DFT results

According to r2SCAN+rVV10, diamond(100)-(2×1), with one H on each dimer atom, after adsorbing 1.0 HF per nm² (1.01 nm² cell) (remark: a rebuilt layer, which a real surface needn't reach; from a provisional projection) has a mean H-C ICOHP (added H bonded to 1 C) of -9.25 eV and a mean H-C bond order ICOBI (added H bonded to 1 C) of 0.90.